the reaction Al(CH3)2* + TiF4* → Al(CH3)2F* + TiF3* on Al-terminated Al3Ti(110) was studied in rev-vdW-DF2 (remark: the saddle has no imaginary mode on a rigid slab), where its stretched Ti-F bond length in the TS geometry (bond breaking) equals 3.24 Å, its r(Al···F) of the newly forming bond in the transition structure equals 1.92 Å, its q_ads(TS), net Bader charge equals -2.03 e and its zero-point energy contribution to the forward activation barrier equals -0.02 eV.